rhombohedral Y2GaTe(10-10) surface [No. 166], slab thickness = 9.3 Å by PBEsol => average nearest-neighbor distance 2.867 angstrom, z_max − z_min of the slab's atomic positions 8.149 angstrom, shortest interatomic distance 2.543 angstrom
Ir2ZnAl [Fm-3m], (110) surface, 8.5 Å film by r2SCAN => average nearest-neighbor distance 2.555 angstrom, z_max − z_min of the slab's atomic positions 6.765 angstrom, shortest interatomic distance 2.525 angstrom
monoclinic MgCu2In2S5(010) surface [No. 8], slab thickness = 3.9 Å by r2SCAN => average nearest-neighbor distance 2.286 angstrom, z_max − z_min of the slab's atomic positions 3.456 angstrom, shortest interatomic distance 2.229 angstrom
NaBi3O4Br2 [Amm2], (110) surface, 7.8 Å film by HSE06 => average nearest-neighbor distance 2.330 angstrom, z_max − z_min of the slab's atomic positions 6.355 angstrom, shortest interatomic distance 2.050 angstrom
orthorhombic Ti2VO4(100) surface [No. 43], slab thickness = 7.1 Å by PBEsol => average nearest-neighbor distance 1.934 angstrom, z_max − z_min of the slab's atomic positions 6.180 angstrom, shortest interatomic distance 1.850 angstrom
KMnTe2 [I-4m2], (100) surface, 10.7 Å film by PBEsol => average nearest-neighbor distance 2.782 angstrom, z_max − z_min of the slab's atomic positions 8.729 angstrom, shortest interatomic distance 2.455 angstrom
Pt2AgZn2 [P4/mbm], (100) surface, 11.0 Å film by r2SCAN => average nearest-neighbor distance 2.594 angstrom, z_max − z_min of the slab's atomic positions 9.491 angstrom, shortest interatomic distance 2.535 angstrom
tetragonal DyFe4Si2(100) surface [No. 136], slab thickness = 10.4 Å by PBEsol => average nearest-neighbor distance 2.353 angstrom, z_max − z_min of the slab's atomic positions 10.17 angstrom, shortest interatomic distance 2.235 angstrom
triclinic ScPS4 [No. 2], sheet, 1L by HSE06+D3 => average nearest-neighbor distance 2.112 angstrom, height difference Δz between the highest and lowest atoms 4.895 angstrom, cell parameter a 6.193 angstrom, b lattice parameter 6.462 angstrom
cubic Sc6Sn2N(111) surface [No. 225], slab thickness = 10.3 Å by r2SCAN => average nearest-neighbor distance 2.414 angstrom, z_max − z_min of the slab's atomic positions 7.821 angstrom, shortest interatomic distance 2.198 angstrom
tetragonal PrTeCl(100) surface [No. 129], slab thickness = 6.6 Å by PBEsol => average nearest-neighbor distance 2.915 angstrom, z_max − z_min of the slab's atomic positions 7.032 angstrom, shortest interatomic distance 2.740 angstrom
UOS [P4/nmm], (100) surface, 7.5 Å film by PBEsol => average nearest-neighbor distance 2.359 angstrom, z_max − z_min of the slab's atomic positions 5.910 angstrom, shortest interatomic distance 2.117 angstrom
Sr8MgIn2 [Immm], (001) surface, 16.1 Å film by r2SCAN => average nearest-neighbor distance 3.520 angstrom, z_max − z_min of the slab's atomic positions 14.09 angstrom, shortest interatomic distance 3.310 angstrom
cubic NbFeIrAl(110) surface [No. 216], slab thickness = 6.4 Å by r2SCAN => average nearest-neighbor distance 2.586 angstrom, z_max − z_min of the slab's atomic positions 4.441 angstrom, shortest interatomic distance 2.551 angstrom
monoclinic La2C2O(010) surface [No. 15], slab thickness = 4.3 Å by PBEsol => average nearest-neighbor distance 1.922 angstrom, z_max − z_min of the slab's atomic positions 2.111 angstrom, shortest interatomic distance 1.331 angstrom
tetragonal Mn2CoAl(110) surface [No. 99], slab thickness = 6.0 Å by r2SCAN => average nearest-neighbor distance 2.482 angstrom, z_max − z_min of the slab's atomic positions 4.353 angstrom, shortest interatomic distance 2.410 angstrom
YbAuIn [P-62m], (10-10) surface, 20.2 Å film by r2SCAN => average nearest-neighbor distance 2.915 angstrom, z_max − z_min of the slab's atomic positions 18.76 angstrom, shortest interatomic distance 2.831 angstrom
orthorhombic TaWMo2(010) surface [No. 71], slab thickness = 4.5 Å by r2SCAN => average nearest-neighbor distance 2.627 angstrom, z_max − z_min of the slab's atomic positions 2.370 angstrom, shortest interatomic distance 2.573 angstrom
tetragonal Hf2NbGa(110) surface [No. 123], slab thickness = 4.9 Å by r2SCAN => average nearest-neighbor distance 2.785 angstrom, z_max − z_min of the slab's atomic positions 2.649 angstrom, shortest interatomic distance 2.744 angstrom
tetragonal Mg3Hg2Se5(100) surface [No. 119], slab thickness = 4.3 Å by HSE06 => average nearest-neighbor distance 2.524 angstrom, z_max − z_min of the slab's atomic positions 3.412 angstrom, shortest interatomic distance 2.487 angstrom
monoclinic Rb4Au2O(010) surface [No. 12], slab thickness = 8.7 Å by HSE06 => average nearest-neighbor distance 2.705 angstrom, z_max − z_min of the slab's atomic positions 7.256 angstrom, shortest interatomic distance 2.500 angstrom
tetragonal ScZr3Cu4(110) surface [No. 123], slab thickness = 4.5 Å by r2SCAN => average nearest-neighbor distance 2.613 angstrom, z_max − z_min of the slab's atomic positions 3.115 angstrom, shortest interatomic distance 2.574 angstrom
PtAg3Zn4, (110) film, thickness ≈ 8 Å, Cu substituted for the outermost Ag by PBEsol => average nearest-neighbor distance 2.576 angstrom, height difference Δz between the highest and lowest atoms 6.187 angstrom, nearest-neighbour separation between a substitutional atom and the host film 2.485 angstrom
rhombohedral Cs5CuSb2(10-10) surface [No. 166], slab thickness = 9.2 Å by r2SCAN => average nearest-neighbor distance 3.275 angstrom, z_max − z_min of the slab's atomic positions 11.63 angstrom, shortest interatomic distance 2.495 angstrom
Ta5WMo6 [Immm], (001) surface, 13.5 Å film by r2SCAN => average nearest-neighbor distance 2.730 angstrom, z_max − z_min of the slab's atomic positions 11.23 angstrom, shortest interatomic distance 2.698 angstrom
tetragonal CoNi4Cu(101) surface [No. 123], slab thickness = 4.8 Å by PBEsol => average nearest-neighbor distance 2.354 angstrom, z_max − z_min of the slab's atomic positions 3.942 angstrom, shortest interatomic distance 2.282 angstrom
tetragonal CaLa4Ag5(110) surface [No. 123], slab thickness = 7.8 Å by r2SCAN => average nearest-neighbor distance 3.174 angstrom, z_max − z_min of the slab's atomic positions 5.435 angstrom, shortest interatomic distance 3.056 angstrom
cubic MgPtPdAl(110) surface [No. 216], slab thickness = 13.1 Å by r2SCAN => average nearest-neighbor distance 2.621 angstrom, z_max − z_min of the slab's atomic positions 11.42 angstrom, shortest interatomic distance 2.545 angstrom
Mg2Ga2Al3 [C2/m], (100) surface, 4.7 Å film by r2SCAN => average nearest-neighbor distance 2.734 angstrom, z_max − z_min of the slab's atomic positions 3.192 angstrom, shortest interatomic distance 2.641 angstrom
orthorhombic TiVGe(100) surface [No. 62], slab thickness = 13.2 Å by r2SCAN => average nearest-neighbor distance 2.515 angstrom, z_max − z_min of the slab's atomic positions 11.86 angstrom, shortest interatomic distance 2.391 angstrom
CuAs2Se [P3m1], sheet, 2 layers by r2SCAN+D3(BJ) => average nearest-neighbor distance 2.375 angstrom, height difference Δz between the highest and lowest atoms 11.60 angstrom, average layer spacing d_avg 7.031 angstrom
monoclinic TiTa2Nb2(100) surface [No. 12], slab thickness = 20.0 Å by r2SCAN => average nearest-neighbor distance 2.764 angstrom, z_max − z_min of the slab's atomic positions 18.46 angstrom, shortest interatomic distance 2.693 angstrom